Simulation summary

crystal  symmetry  functional  remark  result
ScNiSi₃  Cmmm  r2SCAN + spin-orbit coupling  The undoped crystal's own electrons and holes change the coefficient by 10 μV/K or more up to 10²¹ per cm³ at 300 K, up to 10²¹ at 600 K and up to 10²¹ at 900 K, and the second set's often at heavier doping and lower temperature too. Those values hang on the overlap, and on giving electrons and holes the same relaxation time  undoped a-axis Seebeck coefficient at 300 K 4 μV/K; undoped a-axis Seebeck coefficient at 600 K 9 μV/K; undoped a-axis Seebeck coefficient at 900 K 13 μV/K; intrinsic Seebeck coefficient along the b axis at 300 K -5 μV/K; intrinsic Seebeck coefficient along the b axis at 600 K -4 μV/K; intrinsic Seebeck coefficient along the b axis at 900 K -1 μV/K
trigonal BaSi₂  P-3m1  HSE06 + spin-orbit coupling  -  S (undoped, 300 K) -1 μV/K; S (undoped, 600 K) -4 μV/K; S (undoped, 900 K) -7 μV/K
ordered GaSe₀.₇₅S₀.₂₅  P6₃mc  HSE06 + spin-orbit coupling  -  undoped a-axis Seebeck coefficient at 900 K -808 μV/K
Ba2TeSe3  Immm  HSE06 + spin-orbit coupling  -  intrinsic Seebeck coefficient along the b axis at 300 K -1 μV/K
Ba₂AgCuS₂F₂  P-4m2  r2SCAN + spin-orbit coupling  -  S (undoped, 900 K) -641 μV/K
AgAuCl4  C2/c  r2SCAN + spin-orbit coupling  The undoped crystal's own electrons and holes change the coefficient by 10 μV/K or more up to 10¹⁸ per cm³ at 600 K and up to 10¹⁹ at 900 K, and the second set's often at heavier doping and lower temperature too. Those values, of which some even have their sign reversed, hang on the gap, and on giving electrons and holes the same relaxation time. r2SCAN usually makes a gap too narrow. HSE06 gives these bands a gap of 1.83 eV  Seebeck coefficient S of the undoped material at 900 K along the principal axis of lowest conductivity 172 μV/K
Ca₄SbPO  I4mm  r2SCAN + spin-orbit coupling  -  S (undoped, 600 K) -324 μV/K
Bi₂SeS₂  R-3m  HSE06 + spin-orbit coupling  -  Seebeck tensor component S_cc at 300 K without doping 332 μV/K
CsSb2S4  P-1  r2SCAN + spin-orbit coupling  -  Seebeck coefficient S of the undoped material at 900 K along the axis of second-highest conductivity 239 μV/K; Seebeck coefficient S of the undoped material at 900 K along the principal axis of lowest conductivity -69 μV/K
TeSe3O  P1  HSE06 + spin-orbit coupling  -  Seebeck coefficient S of the undoped material at 900 K along the axis of second-highest conductivity -44 μV/K; Seebeck coefficient S of the undoped material at 900 K along the principal axis of lowest conductivity 43 μV/K
BaLaAuTe₂Se  Cmcm  r2SCAN + spin-orbit coupling  The undoped crystal's own electrons and holes change the coefficient by 10 μV/K or more up to 10¹⁸ per cm³ at 900 K, and the second set's often at heavier doping and lower temperature too. Those values hang on the gap, and on giving electrons and holes the same relaxation time. r2SCAN usually makes a gap too narrow. HSE06 gives these bands a gap of 1.31 eV  S (undoped, 600 K) -18 μV/K
Sn₃As₂Te₂S₄  R-3m  r2SCAN + spin-orbit coupling  The undoped crystal's own electrons and holes change the coefficient by 10 μV/K or more up to 10¹⁸ per cm³ at 300 K, up to 10¹⁹ at 600 K and up to 10²⁰ at 900 K, and the second set's often at heavier doping and lower temperature too. Those values hang on the gap, and on giving electrons and holes the same relaxation time. r2SCAN usually makes a gap too narrow. HSE06 gives these bands a gap of 0.18 eV  Seebeck tensor component S_cc at 300 K without doping 61 μV/K; Seebeck tensor component S_cc at 600 K without doping 158 μV/K; Seebeck tensor component S_cc at 900 K without doping 114 μV/K
NaLi3Si6  Pnma  r2SCAN + spin-orbit coupling  The undoped crystal's own electrons and holes change the coefficient by 10 μV/K or more up to 10¹⁸ per cm³ at 300 K, up to 10¹⁹ at 600 K and up to 10²⁰ at 900 K, and the second set's often at heavier doping and lower temperature too. Those values hang on the gap, and on giving electrons and holes the same relaxation time. r2SCAN usually makes a gap too narrow. HSE06 gives these bands a gap of 0.47 eV  Seebeck tensor component S_cc at 900 K without doping 39 μV/K
LuAl3C3  P63/mmc  HSE06 + spin-orbit coupling  -  undoped a-axis Seebeck coefficient at 300 K -861 μV/K; Seebeck tensor component S_cc at 300 K without doping 768 μV/K
GeSbTe3  R-3  HSE06 + spin-orbit coupling  -  Seebeck tensor component S_cc at 300 K without doping 59 μV/K
CaSn₄Se₅  Immm  HSE06 + spin-orbit coupling  -  Seebeck tensor component S_cc at 600 K without doping 11 μV/K
Sr₂Zn₂Sb₂O  P6₃/mmc  r2SCAN + spin-orbit coupling  The undoped crystal's own electrons and holes change the coefficient by 10 μV/K or more up to 10¹⁸ per cm³ at 900 K, and the second set's often at heavier doping and lower temperature too. Those values hang on the gap, and on giving electrons and holes the same relaxation time. r2SCAN usually makes a gap too narrow. HSE06 gives these bands a gap of 0.94 eV  Seebeck tensor component S_cc at 600 K without doping -296 μV/K
Ba₂MgP₂  Ibam  HSE06 + spin-orbit coupling  -  intrinsic Seebeck coefficient along the b axis at 600 K -51 μV/K; Seebeck tensor component S_cc at 600 K without doping -226 μV/K
Ge₃As₂Te₆  R3m  r2SCAN + spin-orbit coupling  The undoped crystal's own electrons and holes change the coefficient by 10 μV/K or more up to 10²⁰ per cm³ at 300 K, up to 10²⁰ at 600 K and up to 10²⁰ at 900 K, and the second set's often at heavier doping and lower temperature too. Those values hang on the overlap, and on giving electrons and holes the same relaxation time. r2SCAN can close a real gap. HSE06 gives these bands no gap  Seebeck tensor component S_cc at 300 K without doping 49 μV/K; Seebeck tensor component S_cc at 600 K without doping 48 μV/K; Seebeck tensor component S_cc at 900 K without doping 41 μV/K
C14 HfAl₂  -  r2SCAN + spin-orbit coupling  The undoped crystal's own electrons and holes change the coefficient by 10 μV/K or more up to 10²¹ per cm³ at 300 K, up to 10²¹ at 600 K and up to 10²¹ at 900 K, and the second set's often at heavier doping and lower temperature too. Those values, of which some even have their sign reversed, hang on the overlap, and on giving electrons and holes the same relaxation time. HSE06 gives these bands no gap  undoped a-axis Seebeck coefficient at 600 K 0 μV/K
ScRhSi₂  Pnma  r2SCAN + spin-orbit coupling  The undoped crystal's own electrons and holes change the coefficient by 10 μV/K or more up to 10²¹ per cm³ at 300 K, up to 10²¹ at 600 K and up to 10²¹ at 900 K, and the second set's often at heavier doping and lower temperature too. Those values hang on the overlap, and on giving electrons and holes the same relaxation time. HSE06 gives these bands no gap  undoped a-axis Seebeck coefficient at 300 K -3 μV/K; undoped a-axis Seebeck coefficient at 600 K -2 μV/K; undoped a-axis Seebeck coefficient at 900 K 2 μV/K
ordered Hg₀.₂Cd₀.₈Te  R3m  r2SCAN + spin-orbit coupling  The undoped crystal's own electrons and holes change the coefficient by 10 μV/K or more up to 10¹⁸ per cm³ at 600 K and up to 10¹⁹ at 900 K, and the second set's often at heavier doping and lower temperature too. Those values, of which some even have their sign reversed, hang on the gap, and on giving electrons and holes the same relaxation time. r2SCAN usually makes a gap too narrow. HSE06 gives these bands a gap of 0.75 eV  Seebeck tensor component S_cc at 300 K without doping -673 μV/K; Seebeck tensor component S_cc at 600 K without doping -325 μV/K; Seebeck tensor component S_cc at 900 K without doping -210 μV/K
BaLaCuSe3  Cmcm  r2SCAN + spin-orbit coupling  -  undoped a-axis Seebeck coefficient at 600 K -611 μV/K; intrinsic Seebeck coefficient along the b axis at 600 K -456 μV/K; Seebeck tensor component S_cc at 600 K without doping -464 μV/K
Ge₂Sb₂S₅  P-3m1  HSE06 + spin-orbit coupling  -  S (undoped, 300 K) -15 μV/K
Ba₂Cu₂O₅  Pna2₁  r2SCAN + spin-orbit coupling  The undoped crystal's own electrons and holes change the coefficient by 10 μV/K or more up to 10¹⁹ per cm³ at 900 K, and the second set's often at heavier doping and lower temperature too. Those values, of which some even have their sign reversed, hang on the gap, and on giving electrons and holes the same relaxation time. r2SCAN usually makes a gap too narrow; The holes are so heavy that they may hop rather than move in bands, which the calculation assumes  undoped a-axis Seebeck coefficient at 600 K -1046 μV/K; intrinsic Seebeck coefficient along the b axis at 900 K 139 μV/K
CaZnSn  P6₃/mmc  HSE06 + spin-orbit coupling  -  Seebeck tensor component S_cc at 300 K without doping -17 μV/K
Sr₃Mo₂N₆  Imm2  HSE06 + spin-orbit coupling  -  undoped a-axis Seebeck coefficient at 900 K -1009 μV/K; Seebeck tensor component S_cc at 900 K without doping 519 μV/K
Mg3BN3  P63/mmc  r2SCAN + spin-orbit coupling  -  S (undoped, 900 K) -796 μV/K
WAl₅  P6₃22  HSE06 + spin-orbit coupling  -  undoped a-axis Seebeck coefficient at 600 K 2 μV/K; Seebeck tensor component S_cc at 900 K without doping -8 μV/K
CaRhIn₄  Pmma  HSE06 + spin-orbit coupling  -  Seebeck tensor component S_cc at 600 K without doping 0 μV/K; Seebeck tensor component S_cc at 900 K without doping 0 μV/K
TaSe₃  P2₁/m  r2SCAN + spin-orbit coupling  The undoped crystal's own electrons and holes change the coefficient by 10 μV/K or more up to 10²⁰ per cm³ at 300 K, up to 10²¹ at 600 K and up to 10²¹ at 900 K, and the second set's often at heavier doping and lower temperature too. Those values hang on the overlap, and on giving electrons and holes the same relaxation time. r2SCAN can close a real gap. HSE06 gives these bands no gap  intrinsic thermopower along the most conductive direction at 600 K 11 μV/K; intrinsic thermopower along the most conductive direction at 900 K -1 μV/K; Seebeck coefficient S of the undoped material at 300 K along the axis of second-highest conductivity 33 μV/K
Pd₂Sb  Cmc2₁  r2SCAN + spin-orbit coupling  The undoped crystal's own electrons and holes change the coefficient by 10 μV/K or more up to 10²¹ per cm³ at 300 K, up to 10²¹ at 600 K and up to 10²¹ at 900 K, and the second set's often at heavier doping and lower temperature too. Those values, of which some even have their sign reversed, hang on the overlap, and on giving electrons and holes the same relaxation time. HSE06 gives these bands no gap  S (undoped, 300 K) -1 μV/K; S (undoped, 900 K) 8 μV/K